Calculated properties

| Formula | System | Method | Remark | Result |
|---|---|---|---|---|
| reaction MoO2(acac)2* → MoO2(CH3C(O)CHC(CH2)O)(acac)* + H* on Mo(321) | acac: acetylacetonate | r2SCAN+rVV10//rev-vdW-DF2 | this method puts whole depositions too far uphill | reaction energy (each species adsorbed separately) -1.71 eV |
| splitting of surface-bound TiF4 into surface-bound TiF3 and one fluorine adatom on the silicon/titanium-terminated (131) face of C54 TiSi2 (a-axis shortest, c-axis longest) | - | RPBE//rev-vdW-DF2 | this method puts whole depositions too far uphill | reaction energy (each species adsorbed separately) -0.91 eV |
| glassy GeSe2 | reaction Ge-Se + HF → Ge-F + H-Se of one molecule with one Ge-Se bond, at one 2.4 Å bond picked for a low product, with the attacked Ge bonded to 4 Se, and the leaving Se to 2 Ge at an angle of 79° to the bond | r2SCAN on r2SCAN+rVV10 geometries | the same calculation in r2SCAN+rVV10 missed its lab check on reaction energies; a learned potential made the glass | reaction energy (from the free gas and the empty glass, negative if favourable) -0.19 eV |
| loss of one H atom from adsorbed CH3C(CH)O to the Pt(111) surface, leaving CH3C(C)O* and H* | - | r2SCAN+rVV10//rev-vdW-DF2 | not checked against measurements | reaction energy (each species adsorbed separately) -0.18 eV |
| reaction C6H6* → cyclo[CCHCHCHCHCH]* + H* on Si-terminated Mo3Si(110) precovered with 17.7 Si per nm² | 1.35 nm² cell | optB88-vdW//rev-vdW-DF2 | not checked against measurements; the surface itself rearranges; the layer rearranges into a lower form than its reference; the search may have missed a lower arrangement of the layer | reaction energy (each species adsorbed separately) -0.02 eV |
| Hf(NH2)I3(ads) → Hf(NH2)I2(ads) + I(ads) on HfN(100) with mixed Hf/N termination | - | rev-vdW-DF2 | this method puts whole depositions too far uphill | reaction energy (each species adsorbed separately) 0.60 eV |
| reaction Rh(acac)(cod)* + O* → Rh(cod)* + CH3C(O)2CHC(CH3)O* on Rh(211) | acac: acetylacetonate, cod: 1,5-cyclooctadiene | RPBE//rev-vdW-DF2 | this method puts whole depositions too far uphill | reaction energy (each species adsorbed separately) 0.30 eV |
| CH2NH2* dissociation to CH2NH* + H* on the (110) face of Al-terminated D0₂₃ (ZrAl3-type) ZrAl3 | - | r2SCAN+rVV10//rev-vdW-DF2 | not checked against measurements | reaction energy (each species adsorbed separately) 0.34 eV |
| reaction Co(Me-amd)2* → Co(CH3NC(CH3)NCH2)(Me-amd)* + H* on Co/Si-terminated CoSi2(110) | Me-amd: N,N'-dimethylacetamidinate | RPBE//rev-vdW-DF2 | this method puts whole depositions too far uphill | reaction energy (each species adsorbed separately) -0.28 eV |
| the reaction Si2H6* → 2 SiH3* on Ir(111) precovered with 7.8 Cl per nm² | 1.03 nm² cell | optB88-vdW//rev-vdW-DF2 | not checked against measurements; the layer rearranges into a higher form than its reference, and a lower one may exist; a pose with a barely broken bond is lower; an adsorbed state may be short-lived; it may split as it lands; a bond is so stretched that an adsorbate may be little more than its pieces; the search may have missed a lower arrangement of the layer | reaction energy (each species adsorbed separately) -1.92 eV |
| amorphous SiOₓ with x = 1.5 (modelled as Si44O66) | reaction Si-Si + H2 → Si-H + H-Si of one molecule with one Si-Si bond, at one 2.41 Å bond picked as typical, with the attacked Si bonded to 4 Si, and the leaving Si to 2 O and 2 Si at angles of 102°, 110° and 118° to the bond | rev-vdW-DF2 on r2SCAN+rVV10 geometries | the same calculation in r2SCAN+rVV10 missed its lab check on reaction energies; the glass is a bond-switching model | reaction energy (from the free gas and the empty glass, negative if favourable) 0.67 eV |
| Si3H8* → SiH3SiH2SiH2* + H*, Co/Si-terminated CoSi(100), 2.6 acac nm⁻² precoverage | 1.56 nm² cell, acac: acetylacetonate | optB88-vdW//rev-vdW-DF2 | not checked against measurements; an adsorbate has partly split; it may split as it lands | reaction energy (each species adsorbed separately) 0.26 eV |